r²SCAN with HSE06 band edges predicts that a Sr dopant on a Zr site (SrZr) in ordered Hf0.5Zr0.5O2 (space group #65) (under the most favourable growth conditions for the dopant, Δμ_Sr = -5.72 eV and Δμ_Zr = -9.04 eV relative to the elemental phases) (remark: the host itself is unstable; the chemical potentials are unsure; not checked against measurements) has an E_form at the VBM (q = 0) of 5.42 eV, an E_form at the VBM (q = -2) of 6.33 eV and a defect formation energy at mid-gap of 1.04 eV.